Simulation summary

Crystal; Symmetry; System; Theory; Remark; Result
Cd₂MgSbBi; No. 36; -; MACE-MPA-0 (machine-learned potential); -; formation energy from the elements -0.03 eV per atom
LuBiO2; R-3m; +1.5% uniaxial strain along [0001]; PBEsol; -; "DOS within ~0.2 eV of EF 0.133 states/eV per atom; strain energy 2.735 meV/atom; tension-positive uniaxial stress 3.534 GPa"
wolframite-type ScTaO₄; No. 13; uniaxial strain ε = -1.2% along [010]; HSE06; -; "unit-cell parameter a 4.833 Å; cell length b 5.631 Å; lattice parameter c 5.123 Å; density ρ 6.909 g/cm^3; mean nearest-neighbour (NN) spacing 1.953 Å; shortest Ta–neighbor distance in the first coordination shell 1.890 Å"
ScTa5; P-62m; at 1 GPa; HSEsol+SOC; doubtful: it includes the strain energy of another functional's geometry; enthalpy relative to the Cm phase 69.89 meV/atom
MoPd₇; No. 139; -; PET-MAD-S 1.6 (machine-learned potential); -; formation energy from the elements -0.07 eV per atom
SiO₂; No. 230; +1.5% (111) biaxial strain; PET-OMAD-S (machine-learned potential); -; "strain energy 3.176 meV/atom; mean in-plane stress (negative in compression) 2.005 GPa"
La2MoO6; I-42m; -; HSE06+BSE; doubtful; EB of the lowest-lying direct exciton 1.385 eV
NbVBr₆; No. 225; at 2 GPa; PBEsol; -; average volume per atom 31.3 Å3/atom